| formula | case | method | remark | result |
|---|---|---|---|---|
| a-HfO2 with a surface OH coverage of 6.7 per nm² | reaction MoOCl4 → MoOCl3* + Cl*, supercell area of 1.19 nm² | r2SCAN+rVV10 | this method missed its lab check on barriers; a lower path may exist; a proton moves first, over the path's highest saddle; one patch of a glass that a learned potential made; other bonds change too | transition-state energy (relative to the separated reactants, after a proton's move) -1.75 eV |
| amorphous Al2O3 with 7.2 × 10¹⁴ F atoms/cm² | tricarbonyl(trimethylenemethane)ruthenium adsorbed on a full inhibitor layer of (dimethylamino)trimethylsilane (bound by SiMe3(NMe2) → SiMe3(NMe2)*; 0.9 per nm²), 10 Pa gas pressure, 1.11 nm² cell | transition-state theory on HSE06-D3(BJ)//r2SCAN+rVV10 | not checked against measurements; one patch of a glass that a learned potential made; the slab has a lower form; with estimated vibrations | log10 of the equilibrium site occupancy (fraction of sites) by the intact molecule at 250 °C, neglecting reactions -5.7 |
| bare copper(111) | reaction HfCp(OMe)3 → Hf(C5H5)(OMe)2* + OMe* (HfCp(OMe)3 = (cyclopentadienyl)trimethoxohafnium) at a full inhibitor layer of acetic acid (bound by AcOH → C2H3O2* + ½ H2; 6.7 per nm²), 10 Pa gas pressure, 1.48 nm² cell | transition-state theory on rev-vdW-DF2//r2SCAN+rVV10 | not checked against measurements; an unconfirmed saddle; the inhibitors move aside, over an unknown barrier; with estimated vibrations | activation energy of the reaction from the adsorbed state, from the local Arrhenius slope at 250 °C 2.24 eV; log10 of the rate constant from the adsorbed state in s⁻¹ at 250 °C -11.1; log10 of the reverse rate constant in s⁻¹ at 250 °C -2.7; log10 of the reaction probability per surface collision at 250 °C -26.9 |
| a-SiO2 with a surface OH coverage of 4.1 per nm² | reaction O-H* + Ir(MeCp)(chd) → O-Ir(chd)* + MeCpH (Ir(MeCp)(chd) = (1,3-cyclohexadiene)(methylcyclopentadienyl)iridium), supercell area of 1.45 nm² | r2SCAN+rVV10 | not checked against measurements; one patch of a glass that a learned potential made; the slab has a lower form | reaction energy with the products still adsorbed, referenced to the separated reactants -0.41 eV; E(separated products) − E(separated reactants) 1.08 eV; product desorption energy 1.49 eV |
| bare TiN(100) surface | reaction Ru(tmm)(CO)3 → Ru(tmm)(CO)2* + CO* (Ru(tmm)(CO)3 = tricarbonyl(trimethylenemethane)ruthenium) at a full inhibitor layer of isopropanol (bound by iPrOH → C3H7O* + ½ H2; 5.0 per nm²), supercell area of 1.78 nm² | r2SCAN+rVV10 | - | Bader charge of the reacting Ti atom at the transition state 1.86 e; Bader charge of the reacting Ru atom at the transition state 0.85 e; Bader charge of the reacting C atom at the transition state 1.18 e |
| bare molybdenum(110) | AlCl3 adsorbed on a full inhibitor layer of aniline (bound by aniline → C6H6N* + ½ H2; 2.6 per nm²), supercell area of 1.54 nm² | optB88-vdW//r2SCAN+rVV10 | not checked against measurements | molecular E_ads, negative for exothermic adsorption -1.78 eV |
| bare Ru(0001) | reaction TiI4 → TiI3* + I* at a full inhibitor layer of butanethiol (bound by BuSH → C4H9S* + ½ H2; 5.7 per nm²), 1.57 nm² cell | r2SCAN+rVV10 | not checked against measurements; its electronic state is in doubt; the inhibitors move aside, over an unknown barrier; the top may be a constrained point on the way into the layer | TS energy relative to separated reactants 2.91 eV |
| bare tungsten(110) | reaction [C6H5N]H* + Hf(OiPr)4 → [C6H5N]Hf(OiPr)3* + iPrOH (Hf(OiPr)4 = tetraisopropoxohafnium) at a full inhibitor layer of aniline (bound by aniline → C6H6N* + ½ H2; 2.7 per nm²), supercell area of 1.48 nm² | optB88-vdW//r2SCAN+rVV10 | not checked against measurements | reaction energy with the products still adsorbed, referenced to the separated reactants -1.19 eV |
| amorphous MoO3 slab with a surface OH density of 4.1 per nm², modeling the native oxide on molybdenum | reaction Ru(PhEt)(Et-chd) → Ru(PhEt)* + Et-chd (Ru(PhEt)(Et-chd) = (1-ethyl-1,4-cyclohexadiene)(ethylbenzene)ruthenium), supercell area of 1.46 nm² | rev-vdW-DF2//r2SCAN+rVV10 | r2SCAN+rVV10 missed its lab check on barriers; a lower path may exist; from a constrained structure, not a true saddle; its electronic state is in doubt; one patch of a glass that a learned potential made | energy barrier with respect to the adsorbed state 1.03 eV; TS energy relative to separated reactants -0.82 eV |
| NH2/NH-terminated amorphous Si3N4 (4.3 NH2/nm², 4.3 NH/nm²) | reaction [C8H17O3P]H* + Ru(EtCp)2 → [C8H17O3P]Ru(EtCp)* + EtCpH (Ru(EtCp)2 = bis(ethylcyclopentadienyl)ruthenium) at a full inhibitor layer of octylphosphonic acid (bound by OctPO3H2 + NH2* → PC8H18O3* + NH3; 4.3 per nm²), less one molecule per cell,, supercell area of 1.16 nm² | rev-vdW-DF2//r2SCAN+rVV10 | not checked against measurements; from a constrained structure, not a true saddle; its edge-sharing tetrahedra may be unusually reactive; one patch of a glass that a learned potential made; the reference layer relaxed to a lower form; the slab has a lower form | TS energy relative to separated reactants 1.39 eV; energy barrier with respect to the adsorbed state 1.94 eV |
| bare cubic TaN(100), distorted | full inhibitor layer of bis(dimethylamino)dimethylsilane (bound by SiMe2(NMe2)2 → SiC4H12N* + C2H6N*), 1.3 molecules per nm² in a 1.54 nm² surface cell | optB88-vdW//r2SCAN+rVV10 | r2SCAN+rVV10 missed its lab check on layers' densities and losses; its electronic state is in doubt | average energy change of the reaction per molecule -2.40 eV |